{"formula": "nickel phosphorus triselenide", "sg": "No. 12", "case": "sheet, 1L", "xc": "GAM", "remark": "not the ground state; doubtful: it includes the strain energy of another functional's geometry", "E_f [eV per atom]": 0.01}
{"formula": "In2Al2BAs5", "sg": "R3m", "xc": "r²SCAN", "E_f [eV per atom]": -0.23}
{"formula": "Zr4GaC", "sg": "P4/mcc", "xc": "LAK", "remark": "doubtful: it includes the strain energy of another functional's geometry", "E_f [eV per atom]": -0.31}
{"formula": "SnPb4S5", "sg": "No. 12", "xc": "r²SCAN+rVV10+SOC", "remark": "doubtful: it includes the strain energy of another functional's geometry", "E_f [eV per atom]": -0.58}
{"formula": "Rh6Mn4InLi", "sg": "No. 139", "xc": "optB88-vdW", "remark": "doubtful: it includes the strain energy of another functional's geometry", "E_f [eV per atom]": -0.20}
{"formula": "HgCaO2", "sg": "No. 194", "xc": "PBEsol", "E_f [eV per atom]": -1.82}
{"formula": "Zn2Ba3P4", "sg": "No. 12", "xc": "PET-OMAD-S (machine-learned potential)", "E_f [eV per atom]": -0.86}
{"formula": "Fe7Co", "sg": "Fmmm", "xc": "PBEsol", "remark": "doubtful", "E_f [eV per atom]": 0.05}
{"formula": "ordered Mo1.5W1.5Si", "sg": "No. 155", "xc": "PET-OMat-S (machine-learned potential)", "E_f [eV per atom]": -0.19}
{"formula": "TaNbMoMn", "sg": "P4mm", "xc": "r²SCAN", "E_f [eV per atom]": -0.06}
{"formula": "Al7Mg2Ca3", "sg": "No. 12", "xc": "PBEsol", "E_f [eV per atom]": -0.23}
{"formula": "LaFe2PN", "sg": "Cmcm", "xc": "SCAN", "remark": "doubtful: it includes the strain energy of another functional's geometry", "E_f [eV per atom]": -0.76}
{"formula": "PtCo2W", "sg": "No. 119", "xc": "r²SCAN", "E_f [eV per atom]": -0.07}
{"formula": "Ti3ZnN", "sg": "P63/mmc", "xc": "LDA", "remark": "doubtful: it includes the strain energy of another functional's geometry", "E_f [eV per atom]": -1.04}
{"formula": "Ru4YAs6P6", "sg": "No. 148", "xc": "TPSS", "remark": "doubtful: it includes the strain energy of another functional's geometry", "E_f [eV per atom]": -0.47}
{"formula": "GaNa2BO4", "sg": "No. 82", "xc": "HSE06", "E_f [eV per atom]": -2.12}